Computed values

ordered Ge0.4375Si0.5625 (No. 6), (210) facet, Ge7Si9-terminated, with Ge7Si9 beneath, from the bulk band edges by r²SCAN -> E_vac − E_VBM 4.9 eV
double perovskite La2ZnIrO6, (001) facet, La2O2-terminated, with 2 O beneath, from the bulk band edges by r²SCAN -> E_vac − E_VBM 2.7 eV
manganese chromium tin oxide MnCrSnO6 (No. 102), (110) facet, terminated by 2 O, with O beneath, from the bulk band edges by r2SCAN+U -> E_vac − E_VBM 7.2 eV
B-type AlP3O9, (011) facet, AlO3-terminated, with P beneath, from the bulk band edges by r²SCAN -> E_vac − E_VBM 8.6 eV